Task: estimate the r2SCAN result for the (110) face of NbRu<sub>2</sub>Al in P4/mmm (4.4 Å thick).
Answer: WF 4.62 eV

Task: estimate the r2SCAN result for the (100) face of HfPdGa<sub>2</sub> in Pnma (13.0 Å thick).
Answer: WF 4.32 eV

Q: What does r2SCAN give for the (11-20) surface of SrAu6Ge in R-3m (10.3 Å film)?
A: The WF is 4.70 eV.

Q: What does mBEEF give for the (101) face of Ru<sub>4</sub>RhAl<sub>5</sub> in P4/mmm (8.7 Å thick)?
A: The WF is 4.04 eV.

Task: estimate the PBEsol result for the (110) face of Rh<sub>3</sub>Pd in P4/mmm (5.7 Å thick).
Answer: WF 5.09 eV

Q: What does r2SCAN give for the (100) face of ScMnSi in P4/nmm (7.5 Å thick) (remark: doubtful)?
A: The WF is 3.77 eV.

Task: estimate the r2SCAN result for the (11-20) face of ZrTi<sub>2</sub>VN<sub>4</sub> in R-3m (4.5 Å thick).
Answer: WF 3.15 eV

Q: What does LDA give for the (010) surface of CaRhZn in Pnma (4.4 Å film)?
A: The WF is 2.57 eV.

Task: estimate the HSE06 result for the (001) face of FeCo<sub>2</sub> in C2/m (4.0 Å thick).
Answer: WF 4.74 eV

Task: estimate the LDA result for a (100) film of RbCuF3 (about 12 Å thick, with Cl for the outermost F).
Answer: WF 6.90 eV

Q: What does rVV10 give for an isolated sheet of Zr<sub>2</sub>TiMoSe<sub>8</sub> in C2/m (2-layer)?
A: The WF is 5.37 eV.

Task: estimate the r2SCAN result for the (010) face of Pt<sub>5</sub>AgZn<sub>6</sub> in Cmmm (6.0 Å thick) (remark: doubtful).
Answer: WF 4.79 eV

Q: What does PBEsol give for the (001) face of CrB-type NiB (5.9 Å thick)?
A: The WF is 5.28 eV.

Task: estimate the PBEsol result for a (001) film of ScNbGe (about 7 Å thick (on the ordered crystal's own axes), with La for the outermost Sc).
Answer: WF 2.71 eV

Q: What does HISS give for the (010) face of SrZnSn<sub>2</sub> in P2<sub>1</sub>/m (9.0 Å thick)?
A: The WF is 3.93 eV.

Q: What does HSE06 give for the (110) surface of Y5P4S in I4/m (12.5 Å film)?
A: The WF is 3.24 eV.